{"compound": "MgMoN2", "space_group": "P63/mmc, No. 194", "system": "(10-10)-plane biaxial strain: +4.5%, cell clamped out of plane", "method": "r2SCAN+D3(BJ)", "strain energy per atom [meV/atom]": 71.31, "average in-plane stress (tensile positive) [GPa]": 23.93}
{"compound": "Li2Ba2ZrS5", "space_group": "C2/m, No. 12", "system": "-0.5% biaxial strain parallel to (001)", "method": "DFT (PBEsol)", "strain energy per atom [meV/atom]": 0.364, "average in-plane stress (tensile positive) [GPa]": -0.524}